With r2SCAN meta-GGA, we obtain for PdTa2S3Se3 in Cm, No. 8 an electronic DOS in a window of about ±0.2 eV centered on the Fermi energy of 0.132 states/eV per atom. With WC, we obtain for a (001) surface slab of NiH (about 11 Å thick, with cobalt in place of the outermost nickel) an electronic DOS in a window of about ±0.2 eV centered on the Fermi energy of 0.713 states/eV per atom, a spin polarization near E_F of -54.32 % and a highest spin moment of any atom of 1.331 μB. Calculations on a (0 0 1)-oriented C54 TiSi2 surface (10.6 Å thick layer) with GGA-PBEsol yield an electronic DOS in a window of about ±0.2 eV centered on the Fermi energy of 0.563 states/eV per atom. With WC, we obtain for Pt2GeSi in Pmn21, No. 31 an electronic DOS in a window of about ±0.2 eV centered on the Fermi energy of 0.240 states/eV per atom. With DFT-LDA, we obtain for a (11-20)-oriented L11 CoPt surface in R-3m, No. 166 (8.0 Å thick layer) an electronic DOS in a window of about ±0.2 eV centered on the Fermi energy of 1.358 states/eV per atom, a spin polarization near E_F of -62.89 % and a highest spin moment of any atom of 1.995 μB. Calculations on a (0 0 1)-oriented fcc Ru surface (16.9 Å thick layer) with GGA-PBEsol yield an electronic DOS in a window of about ±0.2 eV centered on the Fermi energy of 1.276 states/eV per atom. With vdW-DF-cx, we obtain for a (10-10)-oriented ZrTa2C3 surface in P-3m1, No. 164 (8.3 Å thick layer) an electronic DOS in a window of about ±0.2 eV centered on the Fermi energy of 0.335 states/eV per atom. With GGA-PBEsol, we obtain for a (1 1 0)-oriented TiMnZnPb surface in Pmm2, No. 25 (9.4 Å thick layer) (remark: doubtful) an electronic DOS in a window of about ±0.2 eV centered on the Fermi energy of 0.789 states/eV per atom, a spin polarization near E_F of -21.42 % and a highest spin moment of any atom of 3.161 μB.